First-principles data

1. added titanium atom in amorphous SiOₓ at x = 1.5, for q = +3, averaged over cells with only the lowest-energy site of each counted: r2SCAN (remark: this method missed its lab check; the glass is a bond-switching model) separation of the titanium atom from its closest neighbor 2.02 Å